DFT results

formula & symmetry & system & functional & result \\
\hline
double perovskite strontium aluminum tantalate & Fm$\bar{3}$m & +1% uniaxial strain along [110] & r2SCAN meta-GGA & median optical transition energy E$_{med}$ 9.695 eV; elastic strain energy 1.007 meV/atom; uniaxial tensile stress (negative in compression) 2.969 GPa \\
Cs4Sr2Cl4IBr3 & Amm2 & - & r2SCAN meta-GGA & median optical transition energy E$_{med}$ 9.666 eV \\
CdHfF$_{6}$ & P4/mmm & P4/mmm order with 67% unlike pairs & r2SCAN meta-GGA & median optical transition energy E$_{med}$ 12.67 eV; energy difference ΔE with respect to the Fm$\bar{3}$m ordered configuration 63.42 meV/atom \\
Li4CdN2 & C2/m & +2.4% biaxial strain in the (0001) plane, other dimensions held & MN15-L & median optical transition energy E$_{med}$ 3.884 eV \\
MgPb$_{3}$S$_{3}$Se & R3m & +3% biaxial strain in the (0001) plane & TASK & median optical transition energy E$_{med}$ 4.438 eV \\
La2ScAlO6 & I4/m & on the lattice of La2LuAlO6 & r2SCAN meta-GGA & median optical transition energy E$_{med}$ 8.494 eV \\
NaAlW2O8 & P-3m1 & - & r²SCAN+rVV10 & median optical transition energy E$_{med}$ 8.662 eV \\
LiCa2AgCl6 & R3 & at 0.5 GPa & N12 & median optical transition energy E$_{med}$ 9.102 eV \\
magnesium acetylide (MgC$_{2}$) & P4$_{2}$/mnm & +1.6% biaxial strain in the (001) plane, other dimensions held & MGGAC & median optical transition energy E$_{med}$ 7.670 eV \\
Sr$_{2}$ZrTiO$_{6}$ & P4/mmm & on the lattice of Ba2ZrTiO6 & r2SCAN meta-GGA & median optical transition energy E$_{med}$ 7.209 eV \\
ZrTeF2 & Pmmn & on the lattice of ThTeF2 & GGA-PBEsol & median optical transition energy E$_{med}$ 2.148 eV \\
Cu$_{2}$InAlSe$_{4}$ & Fmm2 & - & r2SCAN meta-GGA & median optical transition energy E$_{med}$ 4.638 eV \\